First-principles data

HSE06 hybrid DFT predicts that thortveitite (scandium pyrosilicate) (#12) (+1.5% biaxial strain parallel to (100)) has a theoretical smallest direct gap of 6.386 eV, an energy relative to the unstrained structure of 4.366 meV per atom and a mean in-plane normal stress in the tension-positive convention of 4.044 GPa.
r2SCAN+D3(BJ)-ATM predicts that HgZn3STe3 (#160) (remark: doubtful: the gap is so narrow that the bands may be crossed or inverted) has a theoretical smallest direct gap of 0.132 eV.
r2SCAN meta-GGA predicts that Li2CdGeBr6 (R3) has a theoretical smallest direct gap of 3.083 eV.
HSE06 hybrid DFT gives Hf2VIrO8 (#35) a theoretical smallest direct gap of 1.187 eV.
DFT-LDA gives Sc2GaN3 (#139) a theoretical smallest direct gap of 0.386 eV.
DFT (PBEsol) gives InAlO3 (#160) (external pressure of 12 GPa) a theoretical smallest direct gap of 2.808 eV.
optB88-vdW gives Be2SnZn2S5 (#44) a theoretical smallest direct gap of 0.636 eV.
SG4 gives FrGaO2 (I-42d) (-3.6% biaxial strain in the (001) plane, other dimensions held) a theoretical smallest direct gap of 3.197 eV.
DFT (PBEsol) gives CsNa2YCl6 (#146) a theoretical smallest direct gap of 5.183 eV.
HSE06 hybrid DFT predicts that Mg3Cd2HgSe6 (#156) (constrained to the Mg3Cd2HgS6 lattice) has a theoretical smallest direct gap of 1.831 eV.
SCAN predicts that Na2Al2S3Se (#5) has a theoretical smallest direct gap of 4.017 eV.
WC gives GaAl2PAs2 (#156) (external pressure of 1 GPa) a theoretical smallest direct gap of 1.364 eV.
PBEsol+U predicts that CdZnS2 (#160) (-1.6% uniaxial deformation along [0001]) has a theoretical smallest direct gap of 1.375 eV.
HSE06 hybrid DFT gives GaAl4P5 (#82) (constrained to the GaAl4As5 lattice) a theoretical smallest direct gap of 2.889 eV.
HSE06 hybrid DFT predicts that SrPbSO6 (P312) has a theoretical smallest direct gap of 3.290 eV.
DD-r2SCANH predicts that MgCd2HgSe4 (#121) (-2.4% biaxial strain parallel to (001)) has a theoretical smallest direct gap of 1.895 eV.
DD-RSH-CAM predicts that Na2Pd3O4 (#71) (+2% strain along [001], no Poisson relaxation) has a theoretical smallest direct gap of 2.876 eV.
HSE06 hybrid DFT gives RbAgTe (#187) a theoretical smallest direct gap of 1.308 eV and a hole effective mass (harmonic mean over directions) of 0.276 m₀.
DFT (PBEsol) predicts that PNO (#24) has a theoretical smallest direct gap of 5.551 eV.
PBE0 gives Al4P3As (#38) (constrained to the Ga4P3As lattice) a theoretical smallest direct gap of 2.816 eV.
revM06 predicts that CdSc2SeTe3 (#1) has a theoretical smallest direct gap of 4.099 eV.
r2SCANh gives YGaAlN3 (#186) a theoretical smallest direct gap of 3.317 eV.
HSE12 predicts that titanium disulphide (#12) (constrained to the ZrS2 lattice) has a theoretical smallest direct gap of 1.341 eV.
AM05 gives half-Heusler titanium cobalt antimonide (under biaxial strain of +1.5% in the (001) plane, other dimensions fixed) a theoretical smallest direct gap of 1.736 eV.
WC gives CaPb2SnTe4 (#10) (+2.4% uniaxial deformation along [001]) a theoretical smallest direct gap of 0.446 eV.
DFT (PBEsol) predicts that In2AlP2Sb (#8) (constrained to the In2AlP2As lattice) has a theoretical smallest direct gap of 0.536 eV.
When BaTiO3 (tetragonal, P4mm) is measured, the smallest direct gap is 3.13 eV (single crystal, 298 K, from k^2 extrapolation, optical absorption edge). HSE06 hybrid DFT gives barium metatitanate (#38) a theoretical smallest direct gap of 4.180 eV.
M05-2X gives SiSn (Pnnm) a theoretical smallest direct gap of 2.589 eV.
GW (G0W0 from HSE06) gives layered lithium niobite (-3% uniaxial deformation along [11-20]) a theoretical smallest direct gap of 2.533 eV.
B3PW91 gives Na2AcBiSe4 (#10) a theoretical smallest direct gap of 2.830 eV.
DD-RSH-CAM gives PbB2HfO6 (#148) a theoretical smallest direct gap of 7.239 eV.
HSE06 hybrid DFT gives In4P2AsSb (I-42m) a theoretical smallest direct gap of 0.615 eV.